DFT results

According to DFT-r2SCAN, Lu6WO12 (R-3) (remark: doubtful) has a hole mass (harmonic mean over directions) of 2.138 m_e.

At the DFT-r2SCAN level, Ca3WO6 (Fm-3m) (at 3 GPa) (remark: doubtful) shows a hole mass (harmonic mean over directions) of 1.495 m_e.